We ran DFT (r2SCAN) on Ca2Cu3Ga in P63/mmc, #194 and found that its L* is 83, its CIELAB a* (+ red, − green) is -5, its CIE 1976 b* coordinate is 7 and its metric chroma C*ab is 9.
When Cu2F2Na2O7P2 in C2/c, #15 is calculated with r²SCAN+U, the mean combined spin moment of each Cu atom and the polarization it induces is 1 Bohr magnetons.
We ran DFT (r2SCAN) on IrB in Cmcm and found that its imaginary part of the interband dielectric function at 3 eV is 20 and its imaginary part of the interband dielectric function at 5 eV is 17.
We ran r²SCAN+rVV10 on AlTe in C2/m and found that its volume is 34 Å^3/atom.
When Br2Cl4Cs2Pb in I4/mmm, #139 is calculated with r²SCAN+rVV10, the avg. Bader vol. (Cs) is 37.0 Å^3, the avg. Bader vol. (Pb) is 16.9 Å^3, the avg. Bader vol. (Br) is 36.5 Å^3 and the avg. Bader vol. (Cl) is 32.2 Å^3.
When Ba2FeGe2O7 in P-421m, #113 is calculated with r²SCAN+U, the mean Bader charge on barium atoms is 1.65 e, the mean Bader charge on iron atoms is 1.43 e, the mean Bader charge on germanium atoms is 2.40 e and the mean Bader charge on oxygen atoms is -1.36 e.
We ran r²SCAN+rVV10 on BrHg2In in Cmcm, #63 and found that its L* is 79, its CIELAB a* (+ red, − green) is -3, its CIE 1976 b* coordinate is -2 and its metric chroma C*ab is 3.
We ran r²SCAN+rVV10 on SbTe2Y3 in Immm, #71 and found that its absorption cross section per particle volume (C_abs/V) for a small sphere immersed in water, 400 to 700 nm is 12 μm²/μm³ and its absorption cross section per particle volume (C_abs/V) for a small sphere immersed in water, 700 to 1350 nm is 23 μm²/μm³.
When LaMn2Si2 in I4/mmm, #139 is calculated with DFT (r2SCAN), the modulus of rigidity is 67.8 GPa, the Young's modulus E is 161 GPa, the ν is 0.19, the ρ_calc is 5.48 g cm⁻³, the bulk modulus is 86.8 GPa and the universal anisotropy is 0.13.
When CaCo4Ga2La2 in C2/m, #12 is calculated with DFT (r2SCAN), the avg. Bader vol. (Ca) is 15.4 Å^3, the avg. Bader vol. (La) is 24.0 Å^3, the avg. Bader vol. (Co) is 18.7 Å^3 and the avg. Bader vol. (Ga) is 20.6 Å^3.
We ran r²SCAN+rVV10 on AgRbSSe2Zr in P21/m, #11 and found that its volume is 26 Å^3/atom.
We ran DFT (r2SCAN) on Pd5PtSc2 in Pbam, #55 and found that its imaginary part of the interband dielectric function at 0.5 eV is 19, its imaginary part of the interband dielectric function at 0.75 eV is 18, its imaginary part of the interband dielectric function at 1 eV is 8.3, its imaginary part of the interband dielectric function at 1.25 eV is 6.1, its imaginary part of the interband dielectric function at 1.5 eV is 13 and its imaginary part of the interband dielectric function at 2 eV is 27.